Computed values

When Ca5Bi2 (C2/c) is calculated with r²SCAN+rVV10, the average Bader volume per Ca atom is 24.4 Å^3 and the average Bader volume per Bi atom is 61.7 Å^3.
When Y2NiIr3 (R-3m) is calculated with r2SCAN meta-GGA, the elastic stiffness constant C11 is 323 GPa, the elastic stiffness constant C12 is 149 GPa, the elastic stiffness constant C13 is 120 GPa, the elastic stiffness constant C33 is 309 GPa, the elastic stiffness constant C44 is 65.3 GPa and the elastic stiffness constant C14 is 11.8 GPa.
We ran r2SCAN meta-GGA on Y5AgAl4 (P4/mmm) and found that its mean Bader charge on yttrium atoms is 1.40 e, its mean Bader charge on silver atoms is -1.46 e and its mean Bader charge on aluminum atoms is -1.38 e.
We ran r²SCAN+U on SrZnCo2F8 (P2/m) and found that its average Bader volume per Sr atom is 16.3 Å^3, its average Bader volume per Zn atom is 8.7 Å^3, its average Bader volume per Co atom is 9.9 Å^3 and its average Bader volume per F atom is 14.3 Å^3.